Simulation summary

At the r2SCAN level, Pb3ZnSn2Te6 (space group Amm2) (remark: without LO-TO splitting) shows a highest zone-center phonon of 161 cm⁻¹.
At the r2SCAN level, Cd3Zn2Se4Te (space group Cm) (at 6 GPa) (remark: without LO-TO splitting) shows a highest zone-center phonon of 250 cm⁻¹.
According to PET-OMat-S (machine-learned potential), In3PAs2 (space group Cmc21) (remark: without LO-TO splitting) has a highest zone-center phonon of 299 cm⁻¹.
According to PBEsol, TiNbCN (space group I-4m2) (remark: without LO-TO splitting) has a highest zone-center phonon of 639 cm⁻¹.
According to HSE06, Pd7Ni (space group Fm-3m) (remark: without LO-TO splitting) has a highest zone-center phonon of 238 cm⁻¹.
According to PBEsol, RuRh4Ga5 (space group P4/mmm) (with the lattice vectors of RuRh4Al5) (remark: without LO-TO splitting) has a highest zone-center phonon of 261 cm⁻¹.
At the r2SCAN level, Rh5Au (space group P4/mmm) (with the lattice vectors of Pt5Au) (remark: without LO-TO splitting) shows a highest zone-center phonon of 195 cm⁻¹.
At the r2SCAN level, dinickel boride (Ni2B) (space group I4/mcm) (+2% biaxial strain parallel to (001)) (remark: without LO-TO splitting) shows a highest zone-center phonon of 461 cm⁻¹.